DFT results

[SevenNet-l3i5 (machine-learned potential)] TaRhPt₂ in #123 (remark: without LO-TO splitting): highest-frequency Γ mode without LO–TO splitting = 192 1/cm
[DFT-PBEsol] Pd₅Pt in #65 (remark: without LO-TO splitting): highest-frequency Γ mode without LO–TO splitting = 226 1/cm